Computed values

β-Si3N4(0001) with 6.0 NH2 and 6.0 NH per nm², surface N atom (bonded to 2 H and 2 Si; donating 2 H bonds to N; 1.4 Å below the adsorbate-free surface's top heavy atom) beside the adsorbed product of the step N-H* + WCl5 → N-WCl4* + HCl, coverage 0.67 per nm²
functional: HSE06 ΔSCF on r2SCAN+rVV10 geometries
remark: its lab check passed, but had no case like this; the product may have lower forms
core-level N 1s binding energy (from the vacuum level of the adsorbate-free surface, calibrated to one measured line): 403.13 eV
core-level N 1s binding-energy shift (relative to the substrate's own line): 2.69 eV

(101)-oriented α-cristobalite SiO2 with a single-silanol surface concentration of 4.9 × 10¹⁴ cm⁻², N atom (in C16H36MgN4; bonded to H and 2 C; donating an H bond to O; one of 2 alike) of reacted bis(N,N'-diisopropylacetamidinato)magnesium (turned into C16H36MgN4 (with H2 from the slab, on O)), areal coverage of 0.61 per square nanometer
functional: r2SCAN ΔSCF on r2SCAN+rVV10 geometries
remark: its lab check passed, but had no case like this; other products may be lower
core-level N 1s binding energy (from the vacuum level of the adsorbate-free surface, calibrated to one measured line): 404.95 eV